PtSSe (S-Pt-Se from the top) on HfS2 halfway between AbC AcB and AbC BaC stacking, stacking listed bottom to top, anions in uppercase, layers strained to a common in-plane lattice constant; optB86b-vdW (remark: not checked against measurements); ΔV (top vacuum − bottom vacuum): -719.3 mV
AbBcBbA BcCaCcB-stacked bilayer WSi2N4 with parallel layer orientation, under -4% biaxial strain, stacking listed bottom to top, anions in uppercase; HSE06-D3(BJ) on r2SCAN+rVV10 geometries (remark: not checked against measurements); ΔV (top vacuum − bottom vacuum): 80.8 mV
a bilayer of ZrSSe (Se-Zr-S from the bottom) on GaSe midway between AbbA BaC and AbbA CbA stacking, sites lettered from the bottom, anions in capitals, strained to a common lattice; rev-vdW-DF2 (remark: not checked against measurements); ΔV (top vacuum − bottom vacuum): -40.5 mV
parallel bilayer of H-WTe2 on HfS2 midway between AbC AbA and AbC BcB stacking, stacking listed bottom to top, anions in uppercase, layers strained to a common in-plane lattice constant; optB86b-vdW (remark: not checked against measurements; rough, as the gap is nearly or fully closed); ΔV (top vacuum − bottom vacuum): 468.8 mV
bilayer of GaSe-type GaInS2 (S-Ga-In-S from the bottom) on SnSe2 in AbC CaaC stacking, stacking listed bottom to top, anions in uppercase, layers strained to a common in-plane lattice constant; optB86b-vdW (remark: not checked against measurements); ΔV (top vacuum − bottom vacuum): -236.1 mV
BP on MoSSe in AbA Ba stacking, MoSSe ordered Se-Mo-S from the bottom, stacking listed bottom to top, anions in uppercase, layers strained to a common in-plane lattice constant; optB86b-vdW (remark: not checked against measurements); ΔV (top vacuum − bottom vacuum): -611.2 mV; frequency of the shearing vibration between rigid layers: 12.3 cm^-1; out-of-plane rigid-layer mode frequency: 54.1 cm^-1
ZrSSe (Se-Zr-S from the top) on HfSe2 in the AbC AbC stacking, stacking listed bottom to top, anions in uppercase, layers strained to a common in-plane lattice constant; rev-vdW-DF2 (remark: not checked against measurements); ΔV (top vacuum − bottom vacuum): -55.6 mV; frequency of the shearing vibration between rigid layers: 17.0 cm^-1; out-of-plane rigid-layer mode frequency: 33.1 cm^-1
parallel bilayer of CdI2-type ZnBr2 on HfSe2 midway between AbC AbC and AbC BcA stacking, stacking listed bottom to top, anions in uppercase, layers strained to a common in-plane lattice constant; optB86b-vdW (remark: not checked against measurements); ΔV (top vacuum − bottom vacuum): 83.8 mV
bilayer of GaSe-type Ga2SSe (S-Ga-Ga-Se from the bottom) on SnS2 in AbC BaaB stacking, stacking listed bottom to top, anions in uppercase, layers strained to a common in-plane lattice constant; optB86b-vdW (remark: not checked against measurements); ΔV (top vacuum − bottom vacuum): 272.8 mV; frequency of the shearing vibration between rigid layers: 16.8 cm^-1; out-of-plane rigid-layer mode frequency: 29.2 cm^-1
HfSSe (Se/Hf/S, bottom to top) atop monolayer HfS2, AbC AcB stacking, stacking listed bottom to top, anions in uppercase, layers strained to a common in-plane lattice constant; optB86b-vdW (remark: not checked against measurements); ΔV (top vacuum − bottom vacuum): 52.3 mV; frequency of the shearing vibration between rigid layers: 13.3 cm^-1; out-of-plane rigid-layer mode frequency: 30.2 cm^-1
a bilayer of GaSe-type Ga2SSe (S-Ga-Ga-Se from the bottom) on H-MoTe2 midway between AbA BccB and AbA CaaC stacking, sites lettered from the bottom, anions in capitals, strained to a common lattice; rev-vdW-DF2 (remark: not checked against measurements); ΔV (top vacuum − bottom vacuum): 255.0 mV
ZrSSe (S/Zr/Se, bottom to top) atop monolayer PtSe2, AbC AcB stacking, stacking listed bottom to top, anions in uppercase, layers strained to a common in-plane lattice constant; rev-vdW-DF2 (remark: not checked against measurements); ΔV (top vacuum − bottom vacuum): 88.1 mV; frequency of the shearing vibration between rigid layers: 12.0 cm^-1; out-of-plane rigid-layer mode frequency: 27.9 cm^-1
bilayer of α-In2Se3-type Al2Te3 (fourfold side down) in AbBcA BaAcB stacking, site order: bottom to top, uppercase = anion; r2SCAN+rVV10 (remark: not checked against measurements; rough, as the gap is nearly or fully closed); ΔV (top vacuum − bottom vacuum): -2536.5 mV; bottom-to-top interlayer electron transfer Δn: -6.90 ×10¹² cm⁻²
HfSSe (Se/Hf/S, bottom to top) atop monolayer SnS2, AbC AcB stacking, stacking listed bottom to top, anions in uppercase, layers strained to a common in-plane lattice constant; optB86b-vdW (remark: not checked against measurements); ΔV (top vacuum − bottom vacuum): 124.3 mV; frequency of the shearing vibration between rigid layers: 14.5 cm^-1; out-of-plane rigid-layer mode frequency: 31.0 cm^-1
a bilayer of H-WSTe (S-W-Te from the bottom) in AbA AbA stacking, sites lettered from the bottom, anions in capitals; rev-vdW-DF2 (remark: not checked against measurements; rough, as the gap is nearly or fully closed); ΔV (top vacuum − bottom vacuum): 2627.3 mV
antiparallel bilayer of H-WTe2 on SnS2 in AbC AcA stacking, stacking listed bottom to top, anions in uppercase, layers strained to a common in-plane lattice constant; optB86b-vdW (remark: not checked against measurements; rough, as the gap is nearly or fully closed); ΔV (top vacuum − bottom vacuum): 333.8 mV; frequency of the shearing vibration between rigid layers: 19.7 cm^-1; out-of-plane rigid-layer mode frequency: 29.7 cm^-1
HfSSe (S-Hf-Se from the top) on ZrS2 in the AbC AbC stacking, stacking listed bottom to top, anions in uppercase, layers strained to a common in-plane lattice constant; rev-vdW-DF2 (remark: not checked against measurements); ΔV (top vacuum − bottom vacuum): 50.1 mV; frequency of the shearing vibration between rigid layers: 19.3 cm^-1; out-of-plane rigid-layer mode frequency: 36.3 cm^-1
bilayer of α-In2Se3-type Al2Se3 (fourfold side down) in AbBcA AcCbA stacking, site order: bottom to top, uppercase = anion; rev-vdW-DF2 (remark: not checked against measurements; rough, as the gap is nearly or fully closed); ΔV (top vacuum − bottom vacuum): -3297.1 mV
PtSSe (S/Pt/Se, bottom to top) atop monolayer PtS2, AbC AcB stacking, stacking listed bottom to top, anions in uppercase, layers strained to a common in-plane lattice constant; optB86b-vdW (remark: not checked against measurements); ΔV (top vacuum − bottom vacuum): 797.3 mV; frequency of the shearing vibration between rigid layers: 20.0 cm^-1; out-of-plane rigid-layer mode frequency: 30.0 cm^-1
an antiparallel bilayer of GaSe-type InS on SnSe2 in AbC BaaB stacking, sites lettered from the bottom, anions in capitals, strained to a common lattice; rev-vdW-DF2 (remark: not checked against measurements); ΔV (top vacuum − bottom vacuum): -34.8 mV; frequency of the shearing vibration between rigid layers: 14.7 cm^-1; out-of-plane rigid-layer mode frequency: 25.5 cm^-1
AbC BaC-stacked antiparallel heterobilayer of MgCl2 on PtSe2, stacking listed bottom to top, anions in uppercase, layers strained to a common in-plane lattice constant; HSE06-D3(BJ) on r2SCAN+rVV10 geometries (remark: not checked against measurements); ΔV (top vacuum − bottom vacuum): 125.9 mV
SnSSe (S-Sn-Se from the top) on HfSe2 in the AbC AbC stacking, stacking listed bottom to top, anions in uppercase, layers strained to a common in-plane lattice constant; HSE06-D3(BJ) on r2SCAN+rVV10 geometries (remark: not checked against measurements); ΔV (top vacuum − bottom vacuum): -329.9 mV
AP-stacked CdI2-type PbCl2 bilayer in the AbC AcB registry, site order: bottom to top, uppercase = anion; HSE06-D3(BJ) on r2SCAN+rVV10 geometries (remark: not checked against measurements); ΔV (top vacuum − bottom vacuum): -100.5 mV
bilayer of H-MoSeTe (Se-Mo-Te from the bottom) in AbA BaB stacking, site order: bottom to top, uppercase = anion; HSE06-D3(BJ) on r2SCAN+rVV10 geometries (remark: not checked against measurements); ΔV (top vacuum − bottom vacuum): 1523.4 mV
a bilayer of SnSSe (Se-Sn-S from the bottom) on SnS2 in AbC CbA stacking, sites lettered from the bottom, anions in capitals, strained to a common lattice; rev-vdW-DF2 (remark: not checked against measurements); ΔV (top vacuum − bottom vacuum): -350.7 mV
parallel-stacked MgCl2 on top of PtS2 with AbC CaB stacking, stacking listed bottom to top, anions in uppercase, layers strained to a common in-plane lattice constant; HSE06-D3(BJ) on r2SCAN+rVV10 geometries (remark: not checked against measurements); ΔV (top vacuum − bottom vacuum): 50.7 mV
bilayer of SnSSe (S-Sn-Se from the bottom) in AbC AbC stacking, site order: bottom to top, uppercase = anion; rev-vdW-DF2 (remark: not checked against measurements); ΔV (top vacuum − bottom vacuum): 515.3 mV; frequency of the shearing vibration between rigid layers: 20.0 cm^-1; out-of-plane rigid-layer mode frequency: 28.7 cm^-1
AbC–AbbA-stacked parallel van der Waals heterobilayer of GaSe-type AlSe on SnS2, stacking listed bottom to top, anions in uppercase, layers strained to a common in-plane lattice constant; rev-vdW-DF2 (remark: not checked against measurements); ΔV (top vacuum − bottom vacuum): 167.2 mV; frequency of the shearing vibration between rigid layers: 18.4 cm^-1; out-of-plane rigid-layer mode frequency: 31.1 cm^-1
SnSSe on ZrSe2 with the Se plane at the interface (Se-Sn-S upward), midway between AbC AbC and AbC BcA stacking, stacking listed bottom to top, anions in uppercase, layers strained to a common in-plane lattice constant; rev-vdW-DF2 (remark: not checked against measurements); ΔV (top vacuum − bottom vacuum): -334.6 mV